First-principles data

CaNb2In4 [I4/mmm, tetragonal] by HISS → density of states within about 0.2 eV of the Fermi level 0.295 states/eV per atom, shear modulus (Hill average) 60.77 GPa, Young's modulus (Hill average) 151.1 GPa, elastic constant C11 148.7 GPa, elastic constant C12 86.67 GPa, elastic constant C13 49.01 GPa
fcc Ar by rVV10 → volume 34 Å³/atom
HfTi2SnS8 [P3m1, trigonal], at 2 GPa by SCAN+rVV10 → hole mass (harmonic mean over directions) 0.855 m_e
MgCa [Pm-3m, cubic] by hybrid DFT (HSE06) → density of states within about 0.2 eV of the Fermi level 0.665 states/eV per atom, shear modulus (Hill average) 15.01 GPa, Young's modulus (Hill average) 37.70 GPa, elastic constant C11 33.76 GPa, elastic constant C12 21.65 GPa, elastic constant C44 27.10 GPa
InPbSb [P63mc, hexagonal] by DFT-PBEsol → density of states within about 0.2 eV of the Fermi level 0.404 states/eV per atom
Sr3Zn2Sn2 [Immm, orthorhombic], +1.5% biaxial strain in the (001) plane by DFT (r2SCAN) → volume 32 Å³/atom
BaLaS2F [P4/nmm, tetragonal] by DFT (r2SCAN) → formation energy -3.0 eV/atom
Hf3NbCN2 [Imm2] by DFT-PBEsol → formation energy -1.3 eV/atom
CrPt12Zn3 [P4/mmm], -0.5% biaxial strain in the (001) plane by DFT (r2SCAN) → density of states within about 0.4 eV of the Fermi level 0.791 states/eV per atom, spin polarisation near the Fermi level 13.22 %, largest spin moment on one atom 3.010 μB, energy relative to the unstrained cell 0.640 meV/atom, mean in-plane stress, positive in tension -1.462 GPa
La4PtO8 [Cmmm, orthorhombic], at 6 GPa by M06-HF → theoretical smallest direct gap 10.12 eV
scheelite-type SrMoO4 [I41/a], at 12 GPa by DFT-PBEsol → mean electron effective mass 2.75 m_e
SrCo3O4 [Cmmm, orthorhombic] by DFT-PBEsol → volume 13 Å³/atom